Simulation summary

- Zr₂CuPdAl₂ (C2/m): PBEsol ΔE_f -0.58 eV atom⁻¹
- In3Se2S2 (C2/m), -3% biaxial strain in the (001) plane: SG4 electronic density of states near the Fermi level (within about 0.2 eV) 0.192 states/eV per atom